crystal	case	theory	remark	result
bare (0001) surface of α-Al2O3	surface Al atom (bonded to 5 O; 0.7 Å below the adsorbate-free surface's top heavy atom) beside reacted SiH2 (split into Si (on O) and 2 × H (on Al)), coverage 0.73 × 10¹⁴ cm⁻²	HSE06 ΔSCF on r2SCAN+rVV10 geometries	its lab check passed, but had no case like this; its calibration, in a metal, may not carry over; other products may be lower	aluminum 2p3/2 ionisation energy referred to the adsorbate-free surface's vacuum level after calibration against a single measured line 78.68 eV
bare, unpassivated (110) NiAl	surface Al atom (bonded to 6 Ni and 3 Al, and to O and C of the adsorbate; 0.1 Å above the adsorbate-free surface's top heavy atom; one of 2 alike) beside intact adsorbed Mo(CO)6, coverage 1.08 × 10¹⁴ cm⁻²	PBEsol ΔSCF on r2SCAN+rVV10 geometries	its lab check passed, but had no case like this; its calibration, in a metal, may not carry over; at best metastable, as a reacted form is lower	Al 2p3/2 BE (vs. EF, one-point calibration to experiment) 72.99 eV
α-cristobalite SiO2(101) with 4.9 Si-CH3 per nm²	Al atom (bonded to 2 C and Cl, and to O of the surface) of intact adsorbed AlMe2Cl, coverage 0.61 per nm²	PBEsol ΔSCF on r2SCAN+rVV10 geometries	its lab check passed, but had no case like this; its calibration, in a metal, may not carry over	aluminum 2p3/2 ionisation energy referred to the adsorbate-free surface's vacuum level after calibration against a single measured line 78.29 eV
AlN(10-10), with one NH2 on each top Al and one H on each top N	Al atom (in C2H5Al; bonded to C, and to 3 N of the surface) of the adsorbed product of the step N-H* + N-AlEt2* → (N)2AlEt* + C2H6 (earlier: AlEt3 monomer binds at N-H and loses Et as C2H6), coverage 1.08 per nm²	HSE06 ΔSCF on r2SCAN+rVV10 geometries	its lab check passed, but had no case like this; its calibration, in a metal, may not carry over; the product may have lower forms	aluminum 2p3/2 ionisation energy referred to the adsorbate-free surface's vacuum level after calibration against a single measured line 77.41 eV